First-principles data

crystal	space group	case	functional	remark	maximum zone-center phonon frequency (no LO-TO splitting) [cm-1]
CuGa2AsS2	I-4m2	-2% uniaxial strain along [100]	DFT-HSE06	without LO-TO splitting	358